According to r²SCAN, an O atom (bonded to 1 In, 2 Ga and 1 Zn; 2.98 Å from the defect) at interstitial H (charge -1; as H on metal; nearest metals Zn at 1.6 Å, Zn at 2.0 Å, Ga at 2.5 Å, In at 3.2 Å and In at 3.2 Å) in amorphous indium gallium zinc oxide with an atomic ratio of In:Ga:Zn = 4:2:3 (remark: such values missed their lab check; a learned potential made the glass; usually not the lowest form at this charge) has a nuclear quadrupole coupling constant C_Q of ¹⁷O of 3.02 MHz and a quadrupolar asymmetry parameter η$_{Q}$ of 0.66. According to LAK on r2SCAN geometries, an O atom (bonded to 2 In and 2 Zn; 3.51 Å from the defect) at interstitial H (charge -1; as H on metal; nearest metals Zn at 1.6 Å, Zn at 1.7 Å, In at 2.7 Å, Zn at 2.7 Å and In at 2.8 Å) in amorphous InZnO_x (In/Zn = 1/3) (remark: such values missed their lab check; a learned potential made the glass; usually not the lowest form at this charge) has a nuclear quadrupole coupling constant C_Q of ¹⁷O of 3.43 MHz. At the r²SCAN level, an O atom (bonded to 4 In; 3.94 Å from the defect) at interstitial H (charge -1; as H on metal; nearest metals In at 1.8 Å, In at 1.9 Å, Ga at 2.8 Å, Ga at 3.2 Å and In at 3.5 Å) in amorphous InGaO_x (In/Ga = 3/1) (remark: such values missed their lab check; a learned potential made the glass; usually not the lowest form at this charge) shows a nuclear quadrupole coupling constant C_Q of ¹⁷O of 1.91 MHz and a quadrupolar asymmetry parameter η$_{Q}$ of 0.73. At the r²SCAN level, an O atom (bonded to 3 In and 1 Zn; 3.82 Å from the defect) at interstitial H (charge -1; as a hydroxyl; nearest metals In at 2.5 Å, Zn at 2.6 Å, In at 2.6 Å, Ga at 2.8 Å and Zn at 2.8 Å) in InGaZnO$_{4}$ quenched into the amorphous state at 3 K ps⁻¹ (remark: such values missed their lab check; a learned potential made the glass; it may ionize in a larger cell; metals trap two of the electrons, and in HSE06 such forms are almost never as stable as charge +1) shows a nuclear quadrupole coupling constant C_Q of ¹⁷O of 2.15 MHz and a quadrupolar asymmetry parameter η$_{Q}$ of 0.71. According to r²SCAN, an O atom (bonded to 3 In and 1 Zn; 3.03 Å from the defect) at an O vacancy holding one H (charge +1; as H on metal; the missing O was bonded to 2 In and 2 Zn; nearest metals Zn at 2.0 Å, In at 2.1 Å, In at 2.4 Å, Zn at 2.6 Å and Zn at 3.1 Å) in amorphous In-Ga-Zn oxide (In:Ga:Zn = 3:1:1) (remark: such values missed their lab check; a learned potential made the glass) has a nuclear quadrupole coupling constant C_Q of ¹⁷O of 3.19 MHz and a quadrupolar asymmetry parameter η$_{Q}$ of 0.58. According to LAK on r2SCAN geometries, an O atom (bonded to 2 Ga and 2 Zn; 2.91 Å from the defect) at an O vacancy (charge 0; the missing O was bonded to 3 Ga; nearest metals Ga at 1.5 Å, Ga at 1.7 Å, Ga at 2.3 Å, Ga at 3.1 Å and Zn at 3.1 Å) in amorphous indium gallium zinc oxide with an atomic ratio of In:Ga:Zn = 1:4:1 (remark: such values missed their lab check; a learned potential made the glass) has a nuclear quadrupole coupling constant C_Q of ¹⁷O of -2.58 MHz. According to r²SCAN, an O atom (bonded to 1 In, 1 Ga and 2 Zn; 3.50 Å from the defect) at an O vacancy holding one H (charge -1; as H on metal; the missing O was bonded to 1 Ga and 3 Zn; nearest metals Ga at 1.6 Å, Zn at 1.6 Å, Ga at 2.0 Å, Ga at 3.2 Å and Ga at 3.3 Å) in amorphous indium gallium zinc oxide with an atomic ratio of In:Ga:Zn = 1:3:2 (remark: such values missed their lab check; a learned potential made the glass; it may ionize in a larger cell; metals trap two of the electrons, and in HSE06 such forms are almost never as stable as charge +1) has a nuclear quadrupole coupling constant C_Q of ¹⁷O of -1.34 MHz and a quadrupolar asymmetry parameter η$_{Q}$ of 0.85. At the r²SCAN level, an O atom (bonded to 4 In; 3.26 Å from the defect) at an O vacancy holding two H (charge +2; as one H on metal and a hydroxyl; the missing O was bonded to 4 In; nearest metals In at 2.1 Å, In at 2.2 Å, In at 2.7 Å, In at 3.1 Å and In at 3.5 Å) in amorphous InZnO_x (In/Zn = 2/1) (remark: such values missed their lab check; a learned potential made the glass) shows a nuclear quadrupole coupling constant C_Q of ¹⁷O of 1.48 MHz and a quadrupolar asymmetry parameter η$_{Q}$ of 0.22. According to HSE06 on r2SCAN geometries, an O atom (bonded to 2 In and 1 Ga at 1.83 to 2.11 Å) in amorphous In-Ga-Zn oxide (In:Ga:Zn = 3:1:2) (defect-free, quenched sample 5) (remark: such values missed their lab check; a learned potential made the glass) has a nuclear quadrupole coupling constant C_Q of ¹⁷O of 4.87 MHz. At the HSE06 on r2SCAN geometries level, an O atom (bonded to 1 In, 1 Ga and 1 Zn; 3.16 Å from the defect) at an O vacancy (charge +2; the missing O was bonded to 2 In and 1 Ga; nearest metals In at 2.2 Å, Ga at 2.5 Å, Zn at 3.2 Å, Zn at 3.3 Å and In at 3.3 Å) in amorphous indium gallium zinc oxide with an atomic ratio of In:Ga:Zn = 5:1:6 (remark: such values missed their lab check; a learned potential made the glass; includes a lasting rearrangement of the glass) shows a nuclear quadrupole coupling constant C_Q of ¹⁷O of 4.48 MHz. According to r²SCAN, an O atom (bonded to 2 In and 2 Zn at 2.01 to 2.17 Å) in amorphous indium gallium zinc oxide with an atomic ratio of In:Ga:Zn = 1:1:4 (defect-free, quenched sample 3) (remark: such values missed their lab check; a learned potential made the glass) has a nuclear quadrupole coupling constant C_Q of ¹⁷O of -3.50 MHz and a quadrupolar asymmetry parameter η$_{Q}$ of 0.38. According to LAK on r2SCAN geometries, an O atom (bonded to 1 Ga and 3 Zn at 1.84 to 2.04 Å) in amorphous GaZnO_x (Ga/Zn = 1/2) (defect-free, quenched sample 1) (remark: such values missed their lab check; a learned potential made the glass; the sign means little, as η is near 1) has a nuclear quadrupole coupling constant C_Q of ¹⁷O of 1.92 MHz. At the LAK on r2SCAN geometries level, an O atom (bonded to 2 Ga and 1 Zn; 3.94 Å from the defect) at an O vacancy holding one H (charge -1; as H on metal; the missing O was bonded to 3 Ga; nearest metals Ga at 1.4 Å, Ga at 1.6 Å, Ga at 2.2 Å, Ga at 3.4 Å and Zn at 3.4 Å) in amorphous GaZnO_x (Ga/Zn = 2/1) (remark: such values missed their lab check; a learned potential made the glass; metals trap two of the electrons, and in HSE06 such forms are almost never as stable as charge +1; the sign means little, as η is near 1) shows a nuclear quadrupole coupling constant C_Q of ¹⁷O of -3.79 MHz. At the LAK on r2SCAN geometries level, an O atom (bonded to 2 Ga and 1 Zn; 3.12 Å from the defect) at interstitial H (charge -1; as a hydroxyl; nearest metals Zn at 2.3 Å, Ga at 2.3 Å, Ga at 2.5 Å, Ga at 3.2 Å and Zn at 3.3 Å) in amorphous GaZnO_x (Ga/Zn = 1/1) (remark: such values missed their lab check; a learned potential made the glass; it may ionize in a larger cell; metals trap two of the electrons, and in HSE06 such forms are almost never as stable as charge +1; includes a lasting rearrangement of the glass) shows a nuclear quadrupole coupling constant C_Q of ¹⁷O of 5.29 MHz. According to LAK on r2SCAN geometries, an O atom (bonded to 2 Ga and 1 Zn; 2.05 Å from the defect) at an O vacancy (charge +2; the missing O was bonded to 1 In, 2 Ga and 1 Zn; nearest metals Ga at 1.9 Å, Ga at 2.2 Å, Zn at 2.3 Å, In at 2.7 Å and Ga at 3.0 Å) in amorphous In-Ga-Zn oxide (In:Ga:Zn = 2:3:1) (remark: such values missed their lab check; a learned potential made the glass; the sign means little, as η is near 1) has a nuclear quadrupole coupling constant C_Q of ¹⁷O of 4.62 MHz. At the HSE06 on r2SCAN geometries level, an O atom (bonded to 1 In and 2 Zn at 1.90 to 2.08 Å) in amorphous InZnO_x (In/Zn = 1/1) (defect-free, quenched sample 4) (remark: such values missed their lab check; a learned potential made the glass) shows a nuclear quadrupole coupling constant C_Q of ¹⁷O of 4.40 MHz.